r2SCAN with spin-orbit coupling gives PbInSeBr (R3m) an energy gap from the r2SCAN meta-GGA with spin-orbit interaction of 0.24 eV.
r2SCAN with spin-orbit coupling gives BiInSe2I (R3m) an energy gap from the r2SCAN meta-GGA with spin-orbit interaction of 0.50 eV.